Computed values

With r2SCAN+rVV10 with HSE06 band edges, we obtain for the B vacancy (V_{B}) in h-boron nitride (P63/mmc) a 300 K emission peak width (FWHM) for capture of a CBM electron by the 0 charge state of 0.53 eV.